{"compound": "aqueous [Cd(C2H8N2)(OH)(H2O)2]⁺", "system": "distorted trigonal bipyramidal, singlet, ligand bound by 2 amine N; ligand, in any protonation state: ethylenediamine", "method": "ωB97M-V/SMD//B3LYP-D4 with no outer waters", "minimum WBI(Cd–N_amine)": 0.15, "largest Cd–N(amine) Wiberg bond index of the ligand": 0.17, "bond order between cadmium and coordinated OH⁻ from Wiberg analysis": 0.27, "lowest Wiberg index between cadmium and an aqua ligand": 0.06, "max Wiberg BO for Cd–aqua bonds": 0.07}